Computed values

* GdSbTe₃ in R3m: Boltzmann equation in the hybrid HSE06+D3 share of the lattice thermal conductivity that is tunnelling between modes at 300 K by the Boltzmann equation in HSE06 2.16 %, mean width of the phonons, as a share of their frequency, at 300 K by the Boltzmann equation in HSE06 1.21 %
* SrTiN2 in P4/nmm: a model fitted to full electron-phonon transport (PBEsol, on bands fitted to HSE06's, with spin-orbit coupling) best power factor with holes, as a mean over directions, by a model fitted to full matrix elements 30 μW/(cm K²)